DFT results

SrAg8Al4 (I4/mmm), (100) surface by the study of adsorption in HSE06+D4 (starting from r2SCAN's structures) -> adsorption energy E_ads of COOH calculated using HSE06 with the D4 dispersion correction -1.52 eV, E_ads(COOH) − E_ads(HCOO) (HSE06+D4) 1.17 eV, adsorption energy E_ads of HCOO calculated using HSE06 with the D4 dispersion correction -2.69 eV
AgSn₂Sb₃ (Cc), (010) face by the study of adsorption in HSE06+D4 (starting from r2SCAN+rVV10's structures) -> adsorption energy E_ads of COOH calculated using HSE06 with the D4 dispersion correction -0.62 eV, adsorption energy E_ads of HCOO calculated using HSE06 with the D4 dispersion correction -1.23 eV, E_ads(COOH) − E_ads(HCOO) (HSE06+D4) 0.613 eV
YNiP (P6₃/mmc), (101̄4) face by the study of adsorption in HSE06+D4 (starting from r2SCAN's structures) -> adsorption energy E_ads of COOH calculated using HSE06 with the D4 dispersion correction -2.90 eV, E_ads(COOH) − E_ads(HCOO) (HSE06+D4) 0.75 eV, adsorption energy E_ads of HCOO calculated using HSE06 with the D4 dispersion correction -3.64 eV
Cu6InGe (Pmm2), (001) surface by the study of adsorption in HSE06+D4 (starting from r2SCAN's structures) (remark: on one of two sides that nearly tie) -> adsorption energy E_ads of COOH calculated using HSE06 with the D4 dispersion correction -0.66 eV, E_ads(COOH) − E_ads(HCOO) (HSE06+D4) 0.75 eV, adsorption energy E_ads of HCOO calculated using HSE06 with the D4 dispersion correction -1.41 eV